Calculated properties

MACE-MPA-0 (machine-learned potential) run on gallium nitride, neutral Nᵢ center, 36-atom supercell, N-rich conditions finished: defect formation energy = 3.6 eV
r2SCAN+rVV10 run on W2S3Se (C2/m), Fe substituting for W (next to 4 S and 2 Se), 1 in 8 finished: net spin moment of the cell = 2.005 μB, largest spin moment on one atom = 2.331 μB